Calculated properties

At the PBE+D3(BJ) level, a 2D sheet of SSeZr (parallel-stacked bilayer, S on top of Se) shows a lattice parameter along the a axis of 3.697 Å, a ⟨d_NN⟩ of 2.601 Å, a thickness between the outermost atoms of 9.526 Å and a spacing d between monolayer centers in the bilayer of 6.474 Å. At the GGA-PBEsol level, ordered ZnS0.5Te0.5 [P-4m2, #115] shows a harmonic mean of the directional hole effective masses of 0.231 m_0.